Formula	Space group	Method	Result
tetragonal Cd3CuPd5	I4mm, no. 107	r2SCAN	magnetic moment per atom 0.00 μB/atom
orthorhombic Ag3Ba	Pmma, no. 51	r2SCAN	energy width of the hyperbolic regime 0.00 eV; chroma in the L*a*b* color space 3; L* colour parameter 84; a* (+ red, − green) -1; CIE b* 2; plasma energy (minimum over polarisation directions) 3.19 eV